First-principles data

HSE06-D3(BJ)//r2SCAN+rVV10 run on (0001)-oriented SiO2 in the α-quartz phase with an uncovered, siloxane-bridged surface, reaction SiH2(NEt2)2 → SiH2(NEt2)* + NEt2* (dissociative adsorption), periodic cell with a 1.44 nm² cross section (remark: one edge is a state of the slab's back; the saddle may be that of another motion) finished: theoretical band gap of the thin slab at the transition state (surface states included) = 4.58 eV